Calculated properties

According to PBEsol, monoclinic LiYO2 (under uniaxial strain of -3.6% in the [010] direction, other dimensions fixed) has a me* of 0.49 m_e. At the r²SCAN+D3(BJ) level, rhombohedral AsBiSe2Te (space group #160) shows a me* of 0.38 m_e.